Computed values

With PBE0@PBE, we obtain for BeZnO2 (space group I-42d) a calculated smallest direct gap of 5.167 eV.

Calculations on SnGeO4 (space group I41md) with DFT (PBE) yield a calculated smallest direct gap of 0.756 eV.